formula  space group  case  theory  result
Hf2Ti2VN5  R3m  -  SevenNet-0 (machine-learned potential)  elastic constant C44 105.2 GPa; Poisson's ratio (Hill average) 0.352; longitudinal speed of sound in a polycrystal 6.333 km/s; transverse speed of sound in a polycrystal 3.024 km/s; elastic Debye temperature 464.4 K
SrFeO₂  P4/mmm  -  PW91  formation energy -1.55 eV/atom
MgMnCo₂Ag₂  P2₁/m  -2.25% [001] uniaxial strain, lateral dimensions fixed  GGA-PBEsol  net magnetic moment 0.78 μB/atom
MoIr9  P-6m2  -  PET-OMat-S (machine-learned potential)  formation energy -0.01 eV/atom